DFT results

- VNIBr3 (space group P-1, #2), on the lattice of VNICl3: r²SCANh computed E_g 1.72 eV
- KAuS3 (space group C2/c): PET-OMat-S (machine-learned potential) volume per atom 29.1 Å³ per atom
- MgBi2F8 (space group C2/m): B1WC computed lowest direct band-gap energy E_dir 6.506 eV
- Mg2In2Se3Te2 (space group P-3m1, #164): rev-vdW-DF2 elastic constant C13 13.61 GPa, elastic constant C33 51.57 GPa, elastic constant C44 11.87 GPa, VRH Poisson's ratio 0.281
- HfRu2B2 (space group I4/mmm, #139): optB88-vdW average DOS within approximately ±0.2 eV of the Fermi level 0.601 states/eV per atom
- Ca2ScNbO6 (space group Fm-3m, #225): HSE06 crystal density 4.079 g/cm3, mean nearest-neighbour distance 2.137 Å, cell length a 7.996 Å, mean bond length between the Ca site and its 12 nearest neighbours 2.828 Å
- B20 PtAl (space group P2_13, #198), +3.6% uniaxial strain along [111]: r2SCAN volume per atom 14.7 Å³ per atom
- Sc2Co3Ga (space group R-3m), at 2.5 GPa: rVV10 volume per atom 14.1 Å³ per atom